Ca2Ta2O7 in C2 was studied in DFT (LDA), where its E_f equals -3.38 eV atom⁻¹.